Calculated properties

formula & space group & functional & E$_f$ [eV per atom] \\
\hline
Zn$_2$InAl$_3$O$_8$ & R$\bar{3}$m & r²SCAN & -2.56 \\
Cs$_5$HBr$_3$F & Cm & SevenNet-l3i5 (machine-learned potential) & -1.68 \\